compound & space group & system & functional & remark & result \\
\hline
TiTe₂ & #186 & As atom occupying a Te lattice site (site 1 of 2), 1 in 16 & LDA & - & substitution energy 0.80 eV \\
KCNS & Pbcm & (010) surface, 13.1 Å film & r²SCAN & - & electron affinity 1.57 eV \\
Mg2VI6 & C2/m & - & HSE06+D3(BJ) & - & calculated band gap 3.74 eV \\
InGaAl₂P₄ & #121 & neutral Ga antisite on the Al site, 40-atom cell, from the pure elements & LDA & doubtful: it includes the strain energy of another functional's geometry & formation energy 0.46 eV \\
CaNd₂Ni₄Ga₂ & #12 & - & MACE-MPA-0 (machine-learned potential) & - & volume 19.2 Å³/atom \\
YSi₂ & - & (10-11) slab, about 8 Å thick, with Ga for the outermost Si & r²SCAN & - & density of states within about 0.2 eV of the Fermi level 0.381 states/eV per atom \\
ScCo4Sn2Ge4 & I-42m & (100) surface, 9.7 Å film & PBEsol & - & work function 4.60 eV \\
(001) BaAg₂GeS₄ surface & #23 & 4.0 Å film & HSE12 & - & ionization potential 6.46 eV \\
La₃Ru₂Zn₉ & #12 & neutral O interstitial, 28-atom cell, from the pure elements & r²SCAN & - & formation energy -3.95 eV \\
InSnSe₃ & #162 & free-standing 2D crystal, 1 layer & r²SCAN+D3(BJ) & - & calculated band gap 1.26 eV \\
BaSrZn₄AlSn₃ & #24 & - & PET-MAD-S 1.6 (machine-learned potential) & - & bulk modulus 51 GPa \\
(11-20) HfZrB₄ surface & #191 & 4.7 Å film & MACE-MPA-0 (machine-learned potential) & - & surface energy 3.04 J/m2 \\
(11-20) HgZn₃STe₃ surface & #156 & 10.6 Å film & r²SCAN & - & electron affinity 3.80 eV \\
AuBi & - & (110) slab, about 10 Å thick, with Pd for the outermost Au & HSE06 & - & work function 4.29 eV \\
Nb₂W₄PtAl & #6 & - & vdW-DF & doubtful: it includes the strain energy of another functional's geometry & energy of mixing from W6PtAl and Nb6PtAl in the Pm-3 structure 19.05 meV/atom \\
CoPtCu & I4mm & (100) surface, 10.6 Å film & HSE06 & - & calculated band gap 0.00 eV \\
Cs3IrH6 & Fm-3m & (110) surface, 9.5 Å film & LDA & - & ionization potential 3.49 eV \\
LaCoPoO6 & P312 & neutral La interstitial, 27-atom cell & r²SCAN & doubtful & net spin moment of the cell 1 μB; largest spin moment on one atom 0.095 μB \\
In2Se5 & C2/m & - & MS-PBEl & doubtful: it includes the strain energy of another functional's geometry & formation energy -0.29 eV/atom \\
(11-20) SrNiTeO₆ surface & #149 & 7.5 Å film & HISS & doubtful: the cells may be in different spin or electronic states, so their differences needn't come from the stated change & electron affinity 5.39 eV \\
(110) Pb₂CdSSe₂ surface & #107 & 11.9 Å film & HSE06 & - & calculated smallest direct gap 1.834 eV \\
CaYPt4Sn2 & P-6m2 & (11-20) surface, 4.5 Å film & r²SCAN & - & surface energy 1.13 J/m2 \\
(010) YScGe₂ surface & #26 & 16.7 Å film & HSE06 & - & calculated band gap 0.00 eV \\
Zr2Ta3C5 & I4/mmm & - & MACE-MPA-0 (machine-learned potential) & - & bulk modulus 327 GPa \\